Computed values

Pm-3m CsPbF3(100)/4H SiC(10-10) heterointerface / r²SCAN+rVV10 with HSE06 band edges / VBM of CsPbF3 relative to SiC 1.19 eV / CBM of CsPbF3 relative to SiC 0.813 eV
F-43m ZnS(110)/Pnma CaTiO3(001) heterointerface, coincidence cell 2 / r²SCAN+rVV10 with HSE06 band edges / VBM of ZnS relative to CaTiO3 2.33 eV / CBM of ZnS relative to CaTiO3 1.81 eV